Compound & Method & Lowest-energy charge state for a mid-gap Fermi level [e] & one and only stable charge state [e] \\
\hline
Se substitutional at the S site of freestanding single-layer 2H-MoS2 & dielectric-dependent range-separated hybrid r²SCAN & 0.00 & 0.00 \\